Simulation summary

Task: estimate the PBEsol result for ScGaGeSiO<sub>7</sub> (space group P1) (remark: doubtful: the cell and its end members may not have kept one structure).
Answer: energy of mixing from Sc2GeSiO7 and Ga2GeSiO7 in the Cm structure 1.385 meV/atom